At the MACE-MPA-0 (machine-learned potential) level, K2CaPbCl6 (Fm-3m) shows a heat of formation of -1.92 eV/atom.